InGaAlBAs2N2 [P1]; HISS (remark: doubtful: the cell and its end members may not have kept one structure); excess enthalpy over a mechanical mixture of I4̄ InGaAlBAs₄ and I4̄ InGaAlBN₄ 171.9 meV/atom